## C30H16N9 (P-1), at 1 GPa
BEEF-vdW results
remark: doubtful: the gap is so narrow that the bands may be crossed or inverted
calculated band gap: 0.04 eV